Formula; Symmetry; Method; Remark; Result
TiVGe2Si2; F222, orthorhombic; GGA-PBEsol; -; "a 4.778 Å; length of lattice vector b 8.248 Å; c lattice constant 8.542 Å; volumetric mass density 5.924 g/cm3; average nearest-neighbor distance ⟨d_NN⟩ 2.537 Å; minimum first-shell distance around Si 2.533 Å"
SrPd2As2; I4/mmm, tetragonal; revPBE; -; cell volume per atom 21.3 A^3/atom
RbKMg2F6; Fm-3m, cubic; GGA-PBEsol; -; enthalpy of formation -3.27 eV/atom
Al3As2Sb; Imm2, orthorhombic; GGA-PBEsol; without LO-TO splitting; top zone-centre optical mode 350 1/cm